polar orthorhombic (Pca21) Hf0.5Zr0.5O2 with N on 3.12% of the anion sites and compensating vacancies on 1.56% of the O sites, stress-free, one quasi-random Hf16Zr16O61N2 cell | r2SCAN+rVV10 | effective coordination number of Hf: 6.7 | mean bond length of Hf: 2.134 Å | effective coordination number of Zr: 6.6 | mean bond length of Zr: 2.144 Å | effective coordination number of O: 3.4 | mean bond length of O: 2.138 Å
bare α-Al2O3(0001), ordered monolayer of the phosphonic acid C12H24F3O3P (R-PO(OH)2 → RPO3H* + H*, R = 12,12,12-trifluorododecyl, H* on a surface anion), 3.83 molecules per nm², 3 per cell | rev-vdW-DF2 (remark: not checked against measurements; includes a rearrangement of the surface) | reaction energy per molecule (from the uncoated surface and the gas, negative if favourable): -4.40 eV | reaction energy per area (from the uncoated surface and the gas, negative if favourable): -16.9 eV/nm²
2-atom Ni cluster on bare NiSi(010), in the setting Pnma, whose b is the shortest axis, best structure found, including reacted configurations | RPBE (remark: the same calculation in r2SCAN+rVV10 missed its lab check; may include a change of the surface itself; it reacts with the surface, and a lower structure may well be missing; the thin slab distorts; the surface is metastable, as it has a lower form) | binding energy per atom against isolated adatoms (positive if bound): -0.02 eV | energy per atom relative to the bulk metal: -0.56 eV | binding energy per atom against free atoms (positive if bound): 4.69 eV
β-carborundum, Be atom occupying a C lattice site (Be_{C}) | DD-RSH-CAM (remark: a charge may not be stable) | transition level above valence band (+4/+3): 0.95 eV | transition level below conduction band (+4/+3): 1.50 eV | transition level above valence band (+3/+2): 1.01 eV | transition level below conduction band (+3/+2): 1.43 eV | transition level above valence band (+2/+1): 1.36 eV | transition level below conduction band (+2/+1): 1.08 eV